First-principles data

Crystal	Symmetry	Method	Energy of formation [eV per atom]
In2Se	P-3m1, trigonal	r²SCAN+D4	-0.39
Y2FeGaO6	P31m, trigonal	DFT-r2SCAN	-2.89